DFT results

With r2SCAN, we obtain for NbCoAl intermetallic (Pnma) a maximum local magnetic moment of 1.25 μB, a μ_0M_s of 0.00 T, an unsigned degree of spin polarisation at EF of 0.00 % and a ferromagnetic stabilization energy relative to the lowest competing magnetic order of -34 meV per magnetic atom.
Calculations on Ba2SrZrH2O4 (P2_1/c) with r2SCAN yield a formation energy of -2.52 eV/atom.